Computed values

* LaScBiAlO₆ (space group #146): r²SCAN (remark: doubtful: it includes the strain energy of another functional's geometry) mixing enthalpy with respect to R3 Sc₂BiAlO₆ and R3 La₂BiAlO₆ 50.17 meV/atom